Computed values

Task: estimate the v2-sregTM result for a (100)-cut slab of Ta4Co5 (≈12-Å-thick layer, film plane {110} in the underlying cubic frame, outermost Co exchanged for Rh).
Answer: workfunction 4.33 eV

Q: What does PBEsol give for the Cu_Mg defect in KMg4Sb3 in P4/mmm, #123 (1-in-16 replacement)?
A: The calculated width of the largest electronic gap close to E_F is 0.533 eV and the calculated E_LUMO − E_HOMO is 0.000 eV.